DFT results

the aqueous equilibrium [Ge(C2H3O2)(OH)5]²⁻ + C2H4O2 ⇌ [Ge(C2H3O2)2(OH)4]²⁻ + H2O, ligand, in any protonation state: acetate
functional: PBE0-D3(BJ)/SMD//B3LYP-D4 with 12 explicit outer waters
remark: not checked against measurements, and ωB97M-V/SMD's mean absolute error on binding constants is 2.5 log units
logarithmic equilibrium constant log K at 25 °C: 1.5